DFT results

monoclinic InN6Sc3Y2 (space group Pm, #6) by B3LYP (remark: doubtful: it includes the strain energy of another functional's geometry) -> energy of mixing from YSc2N3 and YIn2N3 in the Cmcm structure 11.58 meV/atom